Computed values

[PBEsol on HSE06 geometries] monoclinic hafnium(IV) oxide, Ru at an interstitial site, charge +2, spin 1, about Ci symmetry, nucleus: Ru with 4 O at 2.00 Å and 2 Hf at 2.56 to 2.57 Å, part of the defect and with the most spin (remark: transition-metal guests' couplings missed their lab check; the ground state is unsure; the orbital term is left out, and may be large): A_iso(¹⁰¹Ru) = -69.0 MHz, dipolar hyperfine coupling T of ruthenium-101 (A∥ = a_iso + 2T) = 16.4 MHz